With RPBE//rev-vdW-DF2, we obtain for the surface reaction CHC_ads → CH_ads + C$_{ads}$ at the Co/Si-terminated (100) surface of CoSi (remark: not checked against measurements; the surface itself rearranges) a reaction energy (each species adsorbed separately) of 1.03 eV. Calculations on the gas-phase reaction between RhCl3 and SiH2 yielding the insertion product Rh(SiH2Cl)Cl2 with ωB97X-D3(BJ) (remark: a ground state's spin is unsure) yield a transition-state entropy at 298 K and 1 bar (relative to the separated reactants, singlet path, step 2 of 2) of -164.8 J/(mol K) and a zero-point contribution to the transition-state enthalpy (relative to the separated reactants, singlet path, step 2 of 2) of 17.4 kJ/mol. Calculations on dissociative electron attachment to gas-phase WH yielding H⁻ and W with CCSD(T)//ωB97X-D3(BJ) (remark: not checked against measurements; a ground state's spin is unsure) yield a thermochemical threshold energy at 0 K of 2.08 eV. With transition-state theory on r²SCAN+rVV10, we obtain for the reaction HfCp(NMe2)3 → Hf(C5H5)(NMe2)2* + NMe2* (HfCp(NMe2)3 = (cyclopentadienyl)tris(dimethylamido)hafnium) at a full inhibitor layer of butylphosphonic acid (bound by BuPO3H2 → PC4H10O3* + ½ H2; 5.7 per nm²) on bare Ru(0001) surface (1.57 nm² cell, gas at 10 Pa) (remark: not checked against measurements; a surface atom is drawn up, over an unknown barrier; from a constrained structure, not a true saddle; the final products' energy is unknown; the reference layer relaxed to a lower form; the top may be a constrained point on the way into the layer; with estimated vibrations) a log10 of the net rate per site in s⁻¹, ignoring competing reactions (150 °C) of -76.5, a log10 of the net rate per site in s⁻¹, ignoring competing reactions (250 °C) of -63.2 and a log10 of the net rate per site in s⁻¹, ignoring competing reactions (350 °C) of -54.2.